- Na2Li2TeSe (R3m), (11-20) surface, 4.7 Å film: PBEsol calculated band gap 2.4 eV